Calculated properties

formula, space group, method, surface energy [J/m2]
Hf1 O4 Sr2(100) slab, Pbca, r2SCAN meta-GGA, 1.09